With r2SCAN+rVV10, we obtain for Ta cluster with 5 atoms on Cu(111) (without surface reaction) (remark: this method missed its lab check) an energy of the heaped or upright form less the flat-lying form of -0.24 eV.
With r2SCAN+rVV10, we obtain for a full inhibitor layer of pyridine (bound by pyridine → pyridine*) on hydroxylated monoclinic ZrO2(-111) with 4.5 bridging OH nm⁻² (grafting density 3.8 molecules/nm², 1.33 nm² simulation cell) (remark: this layer may not form) a highest occupied level of the slab (relative to vacuum) of -4.29 eV and a lowest unoccupied level of the slab (relative to vacuum) of -1.30 eV.
With transition-state theory on r2SCAN+rVV10, we obtain for the reaction [C4H7O]* + Hf(NMe2)4 → NMe2* + [C4H7O]Hf(NMe2)3* (Hf(NMe2)4 = tetrakis(dimethylamido)hafnium) at a full inhibitor layer of butanal (bound by butanal → C4H7O* + ½ H2; 4.0 per nm²) on clean W(110) surface (lateral cell area 1.48 nm², under 10 Pa of gas) (remark: not checked against measurements; from a constrained structure, not a true saddle; with estimated vibrations) a log10 of the prefactor of the reaction from the adsorbed state in s⁻¹ (250 °C) of 8.5 and a log10 of the rate constant of the reaction from the adsorbed state in s⁻¹ (250 °C) of -26.2.
With rev-vdW-DF2 + harmonic transition-state theory, we obtain for inward migration of O at the CoSi2(111) surface with Si termination (O at 2.0 at./nm², from its strongest binding site on the surface to its strongest within 2.58 Å below it) (remark: not checked against measurements; the thin clean slab is slightly more stable with its upper planes slid) a log10 of the rate constant in s⁻¹ (200 °C) of -8.1, a log10 of the rate constant in s⁻¹ (300 °C) of -4.4 and a log10 of the rate constant in s⁻¹ (400 °C) of -1.9.
Calculations on an O atom (bonded to 2 Ga and 1 Zn; 3.13 Å from the defect) at an O vacancy (charge +2; the missing O was bonded to 3 Ga; nearest metals Ga at 2.0 Å, Ga at 2.2 Å, Ga at 2.4 Å, Zn at 3.1 Å and Ga at 3.1 Å) in amorphous Ga-Zn oxide (Ga:Zn = 2:1) with HSE06 on r2SCAN geometries (remark: such values missed their lab check; a learned potential made the glass) yield a quadrupole coupling C_Q of ¹⁷O of 4.83 MHz.
Calculations on an ordered monolayer of the phosphonic acid C11H25O3P (R-PO(OH)2 → RPO3H* + H*, R = undecyl, H* on a surface anion) on bare (101)-oriented anatase TiO2 substrate with BEEF-vdW on rev-vdW-DF2 geometries (remark: not checked against measurements; a small difference, which magnifies errors) yield a reaction energy per added molecule (on going from 2.58 to 3.45 per nm², negative if favourable) of -2.2 eV.
Calculations on the reaction O-[C3H9Si]* + MoOF4 → O-MoOF3* + [C3H9Si]F at a full inhibitor layer of (dimethylamino)trimethylsilane (bound by SiMe3(NMe2) + H* → SiC3H9* + C2H7N; 2.8 per nm²) on amorphous SiO2 film surface with an areal OH density of 4.1/nm² (1.45 nm² supercell) with optB88-vdW//r2SCAN+rVV10 (remark: not checked against measurements; an unconfirmed saddle; one patch of a glass that a learned potential made; the slab has a lower form) yield a transition-state energy (relative to the separated reactants) of 0.58 eV and an activation barrier (from the adsorbed state) of 1.15 eV.
Calculations on the aqueous cleavage of the Zn-O bond of Zn(OH)(H2O)2-OZn(OH)(H2O)2 (a cluster model of an oxide of In, Ga, Zn or Sn, such as IGZO or ITO) by H2O2 (keeping its O-O bond) (3 added explicit waters, c(etchant) = 1 mol/L, via initial addition of the new group to the metal) with ωB97M-V/SMD//B3LYP-D4 (remark: this method missed its lab check; the metal has fewer neighbors than in many solids, so may react far more easily than its film; the metal may hold too few waters; ωB97M-V's barriers on metals are below measured ones; forms with a further bridge, which can be much lower, were left out) yield a gas-phase electronic part of the Gibbs energy barrier at 25 °C of 43.2 kJ/mol, a continuum solvation part of the Gibbs energy barrier at 25 °C of -6.4 kJ/mol, a zero-point part of the Gibbs energy barrier at 25 °C of -5.9 kJ/mol, a thermal enthalpy part of the Gibbs energy barrier at 25 °C of 1.2 kJ/mol and an entropic (-TΔS) part of the Gibbs energy barrier at 25 °C of -3.9 kJ/mol.
Calculations on the point defect B_Hf in HfO2 [No. 29] with DD-RSH-CAM (remark: the carriers may be the host's own; a charge may not be stable; a further charge may be stable; this method missed its lab check) yield a highest stable charge of 3 e.
With r2SCAN+rVV10, we obtain for w-BN with a 180° domain wall on (10-10) (zigzag polarity-inversion boundary (IDB*), -2% strain along both axes perpendicular to the polar axis) (remark: not checked against measurements; small changes of the gap are unreliable) a computed band gap (of a single domain, on the supercell's k-mesh) of 5.71 eV, a computed band gap (with the walls, on the supercell's k-mesh) of 5.66 eV, a valence band edge relative to a single domain's of 0.00 eV and a conduction band edge relative to a single domain's of -0.05 eV.
Calculations on an isolated 1.71 nm thick (100) slab of Rh [No. 225] (9 monolayers) with DFT-r2SCAN (remark: not checked against measurements) yield an excess energy over the bulk crystal (0 K) of 0.261 eV/atom and an excess energy per nominal surface area (0 K) of 2.60 J/m².
With r2SCAN + T-matrix and Boltzmann transport, we obtain for Zr on In's site in zinc-blende InP [F-43m] (charge +1, no free-carrier scattering) (remark: this method missed its lab check on dopants that give free carriers; the defect's scattering is probably a little low) a lattice thermal conductivity at 300 K (1e17 defects/cm³) of 64.1 W/(m K), a lattice thermal conductivity at 300 K (1e18 defects/cm³) of 63.0 W/(m K), a lattice thermal conductivity at 300 K (1e19 defects/cm³) of 54.6 W/(m K), a lattice thermal conductivity at 300 K (1e20 defects/cm³) of 30.6 W/(m K) and a lattice thermal conductivity at 300 K (1e21 defects/cm³) of 13.1 W/(m K).
Calculations on the etch step (*Si)2(*SiH)SiF + HF(g) → (*Si)(*SiH)SiF2 + *SiH (HF breaking the Si-Si back bond; doped with As; As in place of a subsurface Si, two bonds from the site) on Si(100)(2×1) with two H atoms per dimer (one on each Si) (1.18 nm² surface cell) with r2SCAN+rVV10 (remark: not checked against measurements; a state is metallic, and so sensitive to the k-mesh) yield an adsorption energy before reaction (negative if bound) of -0.39 eV and a reaction energy (from the separated reactants to the product, at the best site found) of -0.82 eV.
With rev-vdW-DF2, we obtain for the reaction AlCpI2* → AlI2* + (Cp)* on Al-terminated Al3Ti(110) a Al-C distance in the transition state (breaking bond) of 2.44 Å, a magnitude of the transition state's imaginary frequency (rigid slab) of 29 cm-1, a net Bader charge on the adsorbate in the transition state of -1.29 e and a zero-point correction to the forward barrier of -0.03 eV.
With PBE0-D3(BJ) on r2SCAN+rVV10 geometries, we obtain for the reaction Si-O + H2O → Si-OH + H-O of one molecule with one Si-O bond in CaMgSi2O6 in non-crystalline form (mean of representative bonds, n = 3) (remark: the same calculation in r2SCAN+rVV10 missed its lab check on reaction energies; a learned potential made the glass; the search is unsure in glasses with a metal; at some sites the attacked bond doesn't fully break; at some sites it includes a lasting rearrangement of the glass) a reaction energy (from the free gas and the empty glass, negative if favourable) of 0.20 eV.
Calculations on the dissociation of adsorbed AlI3 into adsorbed AlI2 and I on the Al/Rh-terminated RhAl(110) surface with optB88-vdW//rev-vdW-DF2 (remark: the same calculation in rev-vdW-DF2 missed its lab check; it probably has a faster way to split; no saddle, as the path falls straight to the products; the top lies below the separated reactants or products) yield an energy of the proposed path's top above the adsorbed reactant of -0.09 eV and an energy of the proposed path's top relative to the gas-phase reactant of -3.08 eV.